formula	system	method	density of states within about 0.2 eV of the Fermi energy [states/eV per atom]	Fermi velocity averaged over the Fermi surface [10⁵ m/s]	strain energy [meV atom⁻¹]	axial stress under uniaxial loading (tensile positive) [GPa]
D022 NbNi3	+2% strain along [001], no Poisson relaxation	r²SCAN	0.406	4.144	4.907	6.381